DFT results

When the band of the Si-O stretch of OH bonded to Hf and Si (one mode per cell) at the reacting site before the step O-HfI3* + H2O → O-HfI2(OH)* + HI (earlier: HfI4 binds at O-H and loses I as HI) on α-cristobalite SiO<sub>2</sub>(101) surface with 4.9 single silanol groups per nm² (simulation cell of 1.6 nm²) is calculated with DFT-PBEsol, the avg. bond length (stretching bonds) is 1.689 Å.
When an O vacancy with 2 N in place of 2 O beside it near the interface of amorphous HfO2 on monolayer WSe2 (2.0 Å into the amorphous HfO2 from interface 1) is calculated with HSE06+D3(BJ) (remark: one site in one model; the defect moves or rebonds away from this site; a nearby site is lower; a lower state of another sort isn't counted; includes a wider rearrangement of the stack; this method missed its lab check), the CTL (+1/0) referenced to the VBM of single-layer WSe<sub>2</sub> is 0.93 eV.
When an O atom (in C9H21O3Ti; bonded to C and Ti, and to Mo of the surface) of reacted Ti(OiPr)4 (split into C9H21O3Ti (on Mo and O) and C3H7O (on Mo)) on Mo(110)-(2×1)-O (θ = 1/2, 3-fold hollow sites) (surface coverage 0.55 nm⁻²) is calculated with RPBE ΔSCF on r²SCAN+rVV10 geometries (remark: not checked against measurements; other products may be lower), the core-level O 1s binding-energy shift (relative to O bonded to C and Ti in gaseous Ti(OiPr)4, after adding the adsorbate-free surface's work function) is -0.10 eV.
We ran r²SCAN on r²SCAN+rVV10 geometries on an O atom (in C4H10O2Sb; bonded to C and Sb; one of 2 alike) of the adsorbed product of the step Si-H* + Sb(OEt)3 → Si-Sb(OEt)2* + EtOH on H-terminated Si(100)-(2×1) (one H per dimer atom) (surface coverage 0.85 nm⁻²) (remark: the product may have lower forms; less sure, as electrons probably drifted into a level that the hole pulls down) and found that its QTAIM charge of O in the presence of the core hole, including the hole's charge is -0.72 e and its increase in the adsorbate's Bader electron population with the core hole (an overestimate of the charge transfer) is 0.31.